When La3Mg [Pm-3m] is calculated with MACE-MPA-0 (machine-learned potential), the mean atomic volume is 34.0 A^3/atom.